Calculated properties

r²SCAN+rVV10 on rev-vdW-DF2 geometries predicts that an ordered monolayer of the thiol C12H26S (R-SH → RS* + H*, R = dodecyl, H* on a surface anion) on bare wurtzite ZnO(10-10) (remark: this kind of calculation missed its lab check) has a most stable coverage by energy per molecule (among 2.98, 3.98 and 4.47) of 2.98 molecules/nm².
PBEsol gives Td-tungsten ditelluride (r2SCAN-optimized geometry with lattice parameters a < b < c) (remark: without dispersion, so weakly bound layers or chains may lie too far apart; its Fermi surface is small, so slight doping could change this greatly) a product of bulk resistivity and electron mean free path for current along a, with constant mean free path of 138 ×10⁻¹⁶ Ω m², a product of bulk resistivity and electron mean free path for current along b, with constant mean free path of 101 ×10⁻¹⁶ Ω m², a ρ₀λ product along c (constant mean free path approximation) of 592 ×10⁻¹⁶ Ω m² and a resistivity scaling figure of merit ρλ (constant-λ approximation, from orientation-averaged σ) of 159 ×10⁻¹⁶ Ω m².